{"formula": "β-beryllia", "case": "-1% strain applied along the [110] axis", "xc": "PET-MAD-S 1.6 (machine-learned potential)", "total energy per atom referenced to zero strain [meV per atom]": 0.764, "longitudinal stress in uniaxial tension (+) or compression (−) [GPa]": -3.472}
{"formula": "CaAl2O4", "sg": "P21/m", "case": "+2.4% uniaxial strain along [100]", "xc": "r²SCAN", "total energy per atom referenced to zero strain [meV per atom]": 7.179, "longitudinal stress in uniaxial tension (+) or compression (−) [GPa]": 9.148}
{"formula": "2H-silicon", "case": "-1% strain applied along the [0001] axis", "xc": "GFN1-xTB (tight binding)", "total energy per atom referenced to zero strain [meV per atom]": 1.070, "longitudinal stress in uniaxial tension (+) or compression (−) [GPa]": -1.557}
{"formula": "cubic potassium telluride", "sg": "Fm-3m", "case": "+1.5% strain applied along the [001] axis", "xc": "WC", "total energy per atom referenced to zero strain [meV per atom]": 0.616, "longitudinal stress in uniaxial tension (+) or compression (−) [GPa]": 0.297}
{"formula": "hexagonal Mg5 O6 Zn1", "sg": "P-6m2", "case": "(11-20) in-plane biaxial strain of +1%", "xc": "rigid-ion Morse (force field)", "total energy per atom referenced to zero strain [meV per atom]": 1.012, "mean in-plane stress (negative in compression) [GPa]": 1.454}
{"formula": "rhombohedral zinc silicon nitride", "sg": "R-3m", "case": "+1% strain applied along the [11-20] axis", "xc": "rMS-RPBEl", "total energy per atom referenced to zero strain [meV per atom]": 1.097, "longitudinal stress in uniaxial tension (+) or compression (−) [GPa]": 3.985}
{"formula": "TiIrGe", "sg": "P-6m2", "case": "-1.5% uniaxial strain along [0001]", "xc": "PET-OMat-S (machine-learned potential)", "total energy per atom referenced to zero strain [meV per atom]": 2.865, "longitudinal stress in uniaxial tension (+) or compression (−) [GPa]": -4.124}
{"formula": "germanium-III", "case": "(001) in-plane biaxial strain of +1.5%", "xc": "Tersoff (force field)", "total energy per atom referenced to zero strain [meV per atom]": 3.248, "mean in-plane stress (negative in compression) [GPa]": 1.576}
{"formula": "tetragonal Al2 Ga1 N3", "sg": "I-4m2", "case": "+1.6% strain applied along the [100] axis", "xc": "PET-OMat-S (machine-learned potential)", "total energy per atom referenced to zero strain [meV per atom]": 2.602, "longitudinal stress in uniaxial tension (+) or compression (−) [GPa]": 4.734}
{"formula": "rhombohedral zinc hexafluorozirconate", "sg": "R-3", "case": "+1.6% strain applied along the [0001] axis", "xc": "r²SCAN", "total energy per atom referenced to zero strain [meV per atom]": 1.347, "longitudinal stress in uniaxial tension (+) or compression (−) [GPa]": 1.249}
{"formula": "monoclinic Ca1 Ge4 O9", "sg": "C2", "case": "(010) in-plane biaxial strain of +0.5%", "xc": "MACE-MPA-0 (machine-learned potential)", "total energy per atom referenced to zero strain [meV per atom]": 0.412, "mean in-plane stress (negative in compression) [GPa]": 1.045}
{"formula": "trigonal S2 Te1 Zn3", "sg": "P3m1", "case": "(0001) in-plane biaxial strain of -0.5%", "xc": "PET-MAD-S 1.6 (machine-learned potential)", "total energy per atom referenced to zero strain [meV per atom]": 0.460, "mean in-plane stress (negative in compression) [GPa]": -0.660}
{"formula": "BaCaMo4O8", "sg": "Amm2", "case": "+1.2% uniaxial strain along [001]", "xc": "PET-OMat-S (machine-learned potential)", "remark": "doubtful: it relaxed to a cell whose proportions differ from the given one's by over 8%", "total energy per atom referenced to zero strain [meV per atom]": 0.910, "longitudinal stress in uniaxial tension (+) or compression (−) [GPa]": 1.822}
{"formula": "tetragonal silver tungsten sulfide", "sg": "I-42m", "case": "+1% strain applied along the [100] axis", "xc": "rVV10", "total energy per atom referenced to zero strain [meV per atom]": 0.460, "longitudinal stress in uniaxial tension (+) or compression (−) [GPa]": 0.592}
{"formula": "monoclinic Ca2 Ge1 Se4 Sn1", "sg": "P2/m", "case": "(001) in-plane biaxial strain of -1.5%", "xc": "r²SCAN", "total energy per atom referenced to zero strain [meV per atom]": 3.237, "mean in-plane stress (negative in compression) [GPa]": -1.358}
{"formula": "tetragonal Ba1 Mg1 Se4 Zr1", "sg": "P4/nbm", "case": "(001) in-plane biaxial strain of +2.4%", "xc": "r²SCAN+SOC", "total energy per atom referenced to zero strain [meV per atom]": 5.739, "mean in-plane stress (negative in compression) [GPa]": 1.126}